Simulation summary

amorphous SiO2 with 4.1×10¹⁴ OH/cm², reaction AlHMe2 → AlC2H6* + H* (AlHMe2 = hydridodimethylaluminium) at a full inhibitor layer of (dimethylamino)trimethylsilane (bound by SiMe3(NMe2) + H* → SiC3H9* + C2H7N; 2.8 per nm²), less one molecule per cell,, 1.45 nm² cell by r²SCAN+rVV10 (remark: one patch of a glass that a learned potential made; the slab has a lower form) => Bader charge on the reacting Si atom in the transition state 3.23 e, Bader charge on the reacting O atom in the transition state -1.60 e, Bader charge on the reacting Al atom in the transition state 2.44 e, Bader charge on the reacting H atom in the transition state -0.71 e
bare WC(0001), W termination, reaction C4H12NSi* → CH3* + C3H9NSi* at a full inhibitor layer of (dimethylamino)trimethylsilane (bound by SiMe3(NMe2) → SiC4H12N* + CH3*; 1.1 per nm²), 0.88 nm² cell by r²SCAN+rVV10 => Bader charge on the reacting Si atom in the transition state 1.30 e, Bader charge on the reacting C atom in the transition state -0.38 e, Bader charge on the reacting N atom in the transition state -1.47 e
amorphous HfO2 with 6.7×10¹⁴ OH/cm², reaction C6H15Si* + H2O → C6H16OSi + H* at a full inhibitor layer of butyl(dimethylamino)dimethylsilane (bound by SiMe2(nBu)(NMe2) + H* → SiC6H15* + C2H7N; 2.5 per nm²), 1.19 nm² cell by r²SCAN+rVV10 (remark: one patch of a glass that a learned potential made; the saddle may be that of another motion) => Bader charge on the reacting Si atom in the transition state 3.04 e, Bader charge on the reacting H atom in the transition state 0.59 e
clean c-TaN(100), distorted, reaction C4H12NSi* → CH3* + C3H9NSi* at a full inhibitor layer of bis(dimethylamino)dimethylsilane (bound by SiMe2(NMe2)2 → SiC4H12N* + C2H6N*; 1.3 per nm²), 1.54 nm² cell by r²SCAN+rVV10 (remark: a structure isn't fully relaxed; the ideal slab's distortion is peculiar to this cell) => Bader charge on the reacting Si atom in the transition state 2.44 e, Bader charge on the reacting C atom in the transition state -0.49 e, Bader charge on the reacting N atom in the transition state -1.45 e
H/4H-SiC(0001) (one H on every first-layer Si), reaction Si-H* + MoF6 → Si-F* + MoHF5, 0.98 nm² cell by r²SCAN+rVV10 (remark: on the hexagonally stacked one of this polytype's two terraces) => Bader charge on the reacting Si atom in the transition state 2.85 e, Bader charge on the reacting H atom in the transition state -0.50 e, Bader charge on the reacting Mo atom in the transition state 3.07 e, Bader charge on the reacting F atom in the transition state -0.73 e
amorphous Si3N4 with 4.3 F and 4.3 NH per nm², reaction Hf(NEtMe)4 → Hf(NEtMe)3* + NEtMe* (opening one of the surface's Si-N bonds; Hf(NEtMe)4 = tetrakis(ethylmethylamido)hafnium), 1.16 nm² cell by r²SCAN+rVV10 (remark: crowded by its periodic images; one patch of a glass that a learned potential made; the slab has a lower form) => Bader charge on the reacting Si atom in the transition state 3.12 e, Bader charge on the reacting Hf atom in the transition state 2.46 e
bare W(110), reaction C11H26NSi* → C8H17* + C3H9NSi* at a full inhibitor layer of (dimethylamino)dimethyl(octyl)silane (bound by SiMe2(nOct)(NMe2) → SiC11H26N* + CH3*; 1.3 per nm²), 1.48 nm² cell by r²SCAN+rVV10 (remark: an unconfirmed saddle; the saddle may be that of another motion) => Bader charge on the reacting Si atom in the transition state 1.14 e, Bader charge on the reacting C atom in the transition state -0.31 e, Bader charge on the reacting N atom in the transition state -1.41 e
adsorbate-free (010) face of NiSi (Miller indices referred to the Pnma cell with b shortest), reaction MoO2Cl2 → MoO2Cl* + Cl*, 1.13 nm² cell by r²SCAN+rVV10 (remark: its electronic state is in doubt; the saddle may be that of another motion; the slab has a lower form) => Bader charge on the reacting Si atom in the transition state 0.56 e, Bader charge on the reacting Mo atom in the transition state 2.05 e, Bader charge on the reacting Cl atom in the transition state -0.67 e